| compound | theory | initial-state V-I bond length for the ligand that is lost [Å] | total Mayer-Wiberg bond order to the leaving ligand | inverse compliance constant of the breaking bond [N/m] | Bader charge of the leaving ligand in the reactant [e] | De (frozen fragment geometries) [kJ mol⁻¹] |
|---|---|---|---|---|---|---|
| gas-phase reaction VI4 → VI3 + I | PBE0-D3(BJ) | 2.486 | 1.11 | 178 | -0.36 | 223 |
| gas-phase reaction VCl3I → VCl3 + I | PBE0-D3(BJ) | 2.487 | 1.15 | 184 | -0.33 | 219 |